Formula & Space group & Case & Functional & Energy relative to the unstrained cell [meV/atom] & Mean in-plane stress, positive in tension [GPa] \\
\hline
F5In2Pd & P4/mmm, #123 & biaxially strained by -1% in the (001) plane & PET-OMat-S (machine-learned potential) & 0.432 & -0.353 \\
B2 CoFe & Pm-3m, #221 & biaxially strained by +1.5% in the (110) plane & EAM (force field) & 5.356 & 4.848 \\